MgZn2SSe2 (space group I-4m2), (100) surface, 4.0 Å film; DFT (PBEsol); electron affinity 3.43 eV
SnPtO<sub>4</sub>(110) surface (space group I4<sub>1</sub>md), 9.3 Å film; DFT (LDA); electron affinity 6.72 eV
Y8C4Bi (space group C2/m), (110) surface, 6.9 Å film; hybrid DFT (HSE06); electron affinity 2.91 eV
La2WN4 (space group Fddd), (001) surface, 9.8 Å film; DFT (PBEsol); electron affinity 3.76 eV
zinc tungsten oxide(001) surface (space group P2<sub>1</sub>/c), 5.1 Å film; r2SCAN+rVV10; electron affinity 4.45 eV
TiP2O6F2 (space group P-3m1), sheet, 3 layers; DFT (LDA); electron affinity 5.60 eV
PbClBr(110) surface (space group Pnma), 7.8 Å film; rev-vdW-DF2; electron affinity 3.58 eV
ordered HgS<sub>0.4</sub>Te<sub>0.6</sub>(100) surface (space group I-4m2), 6.7 Å film; hybrid DFT (HSE06) (remark: doubtful: the cell's symmetry or starting geometry may have kept it from a lower structure); electron affinity 4.43 eV
RuTlF<sub>6</sub>(11-20) surface (space group R-3m), 15.5 Å film; hybrid DFT (HSE06); electron affinity 6.34 eV
LiBi3O4At2 (space group Amm2), (110) surface, 7.9 Å film; hybrid DFT (HSE06); electron affinity 2.97 eV
InGa2P2Sb (space group Imm2), (010) surface, 8.2 Å film; r2SCAN+rVV10; electron affinity 4.08 eV
Cd5SSe3Te (space group R3m), (11-20) surface, 4.3 Å film; DFT (PBEsol); electron affinity 3.74 eV
KTl<sub>2</sub>Br<sub>3</sub>(010) surface (space group Immm), 9.8 Å film; hybrid DFT (HSE06); electron affinity 2.03 eV
CsSnFBr<sub>2</sub>(010) surface (space group P2<sub>1</sub>/m), 13.1 Å film; HISS+SOC (remark: doubtful: the cells may differ in a second way, such as a distortion that only some of them made, so their differences needn't come from the stated change); electron affinity 2.07 eV
Sc<sub>4</sub>OsCl<sub>4</sub>(001) surface (space group C2/c), 12.1 Å film; DFT (r2SCAN); electron affinity 3.32 eV
SbTeBr (space group P3m1), sheet, 1 layer; HSE06+D3(BJ) (remark: doubtful); electron affinity 4.80 eV